DFT results

Formula & Space group & System & Theory & Remark & Result \\
\hline
SrWO4 & C2/c & V substituting for Sr, 1 in 4 & optPBE-vdW & doubtful: it includes the strain energy of another functional's geometry & substitution energy E$_{sub}$ 5.3 eV \\
Ta$_{3}$Mo$_{5}$ & R3m, #160 & neutral vacancy on the Ta sublattice (next to 4 Mo and 4 Ta), periodic cell with 32 atoms & LDA & - & D(E) averaged from about 0.4 eV below to about 0.4 eV above E$_{F}$ 0.675 states/eV per atom \\